First-principles data

When CuZn14InS16(112) surface (I-42m) is calculated with DFT (r2SCAN), the surface energy σ is 0.79 J/m².

We ran DFT (r2SCAN) on Pt5Cu3P2(001) surface (I4/mmm) and found that its surface energy σ is 0.96 J/m².

When ScTiRh2SbTe(210) surface (P-4m2) is calculated with DFT (r2SCAN) (remark: may be polar), the surface energy σ is 1.49 J/m².

We ran DFT (r2SCAN) on the (0001) surface of InHf4S8 (R-3m) and found that its surface energy σ is 0.04 J/m².

We ran r2SCAN+rVV10 on CsPt3Ga4(0001) surface (R-3m) (same facet, different termination) and found that its surface energy σ is 0.62 J/m².

When LaY2B6(11-23) surface (R-3m) is calculated with DFT (r2SCAN), the surface energy σ is 1.38 J/m².

When CuAl3O6(111) surface (C2) is calculated with r2SCAN+U, the surface energy σ is 1.64 J/m².

When NaHf2Nb2Ge2O(001) surface (P4/nmm) is calculated with DFT (PBEsol), the surface energy σ is 0.47 J/m².

When rhombohedral SmAlO3(02-21) surface is calculated with DFT (r2SCAN), the surface energy σ is 1.72 J/m².

When TaVMo4(001) surface (Cmmm) is calculated with DFT (r2SCAN), the surface energy σ is 3.00 J/m².

When Nd6O7Se2(01-16) surface (P-3m1) is calculated with DFT (r2SCAN), the surface energy σ is 0.74 J/m².

We ran r2SCAN+rVV10 on Ta11Pd20Hg8(001) surface (Imm2) and found that its surface energy σ is 0.46 J/m².